Calculated properties

compound	space group	case	method	remark	result
orthorhombic Zr2SnCaO6	Pmm2, no. 25	-	WC	doubtful: it relaxed to a cell whose proportions differ from the given one's by over 8%	V/N 14.1 Å^3/atom
rhombohedral ordered Mg0.2Zn0.8S	R3m, no. 160	(0001)-plane biaxial strain: +3%	DFT-r2SCAN	-	minimum optical phonon frequency ω_min at the Γ point (imaginary modes negative) 46.71 1/cm; mean high-frequency relative permittivity 5.069; static refractive index n(0) averaged over directions 2.252